Simulation summary

amorphous Ga2O3, O atom (of a hydroxyl; neighbours Ga at 1.83 Å (which has 4 O), Ga at 1.94 Å (4 O); H at 1.006 Å; 1.01 Å from the defect) at interstitial H (charge +1; as a hydroxyl; nearest metals Ga at 2.3 Å, Ga at 2.4 Å, Ga at 2.4 Å, Ga at 2.5 Å and Ga at 2.9 Å), 1 eV broadening, energy scale calibrated to ZnO's measured peak | r²SCAN with half a core hole (remark: not checked against measurements; a learned potential made the glass) | σ<sub>abs</sub> at the only O K-edge peak 1.70 Mb
Hf<sub>0.5</sub>Zr<sub>0.5</sub>O<sub>2</sub> in the tetragonal P42/nmc structure with Ba replacing 6.25% of the cations, charge-balanced by vacancies on 3.12% of the O sites, epitaxially strained to the (001) plane of the polar phase at 0% biaxial strain, in its own lowest-energy orientation, single Hf<sub>15</sub>Zr<sub>15</sub>Ba<sub>2</sub>O<sub>62</sub> SQS | r²SCAN+rVV10 (remark: the tetragonal cell is distorted, and is tetragonal only on average) | mean atomic charge of Ba from Bader analysis 1.54 e | mean atomic charge of Hf from Bader analysis 2.72 e | mean atomic charge of Zr from Bader analysis 2.69 e | mean atomic charge of O from Bader analysis -1.36 e
4H-SiC, Si-site Os, 4H polytype, charge +1, spin 1/2, on the quasi-cubic site of Si, about Cs symmetry, nucleus: C with 4 Si at 1.87 to 1.89 Å, 4.38 Å from the atom with the most spin, mean of 2 alike | HSE06 | isotropic HFCC for ¹³C 2.18 MHz | ¹³C anisotropic hyperfine parameter b (A∥ = a + 2b) 0.87 MHz | Voronoi spin population of the atom 0.007 electrons | p-projected spin magnetization within the atom's PAW sphere 0.004 electrons
initially bare (110)-oriented rutile SnO<sub>2</sub> after a surface uptake of 1.6 × 10¹⁴ HF/cm², simulation cell with a 1.29 nm² cross-section parallel to the surface | r²SCAN+rVV10 (remark: sensitive to the slab's thickness) | Bader charge state (average net charge) of newly added F attached to 1 Sn -0.75 e | mean length of the F-Sn bonds formed by added F with Sn coordination number 1 1.954 Å
amorphous mixed oxide of indium, gallium and zinc in the atomic proportions 1:2:1, Ga atom (bonded to 4 O; 3.40 Å from the defect) at interstitial H (charge +1; as a hydroxyl; nearest metals Ga at 2.5 Å, Zn at 2.5 Å, Zn at 2.6 Å, In at 2.8 Å and Ga at 3.0 Å) | HSE06 on r²SCAN geometries (remark: such values missed their lab check; a learned potential made the glass) | C_Q(⁷¹Ga) 15.2 MHz
wurtzite GaN (space group P63mc), Li on Ga's site next to Zn on Ga's site, net spin 2 μB at charge -1 and 1 μB at charge -2 | DD-r²SCAN (remark: the pair isn't bound at some charges; such values missed their lab check) | effective phonon energy ħΩ in charge state -1, along the -1/-2 configuration coordinate 36 meV | lattice relaxation energy in charge state -2, starting from the relaxed structure of charge state -1 0.80 eV | dimensionless Huang–Rhys coupling constant S for the defect relaxing in charge state -2 from its charge -1 geometry 17 | effective phonon energy ħΩ in charge state -2, along the -1/-2 configuration coordinate 43 meV | free-to-bound emission linewidth at 0 K (electron capture in charge state -1) 0.46 eV
theta-Al<sub>2</sub>O<sub>3</sub>, interstitial H complexed with Al-site Hf, charge -1, Cs symmetry, local vibrational mode: the 2nd highest of 3 | RPBE at r²SCAN's lattice | ω<sub>harm</sub> (100-site cell, 1 k-point) 1457 cm⁻¹
bare (0001) face of beta-Si<sub>3</sub>N<sub>4</sub>, F atom (bonded to C, and to Si of the surface) of intact adsorbed CF4, adsorbate coverage of 0.67 per nm² | r²SCAN ΔSCF on r²SCAN+rVV10 geometries (remark: not checked against measurements; the surface is metastable, as it has a lower form; at best metastable, as a reacted form is lower) | F 1s XPS chemical shift referenced to the F atom bonded to C in the free CF<sub>4</sub> molecule -0.29 eV | F 1s CLS in the initial-state approximation, relative to F bonded to C in isolated CF<sub>4</sub> molecules 2.07 eV | final-state relaxation contribution to the F 1s chemical shift from fluorine bonded to carbon in the free CF<sub>4</sub> molecule -2.36 eV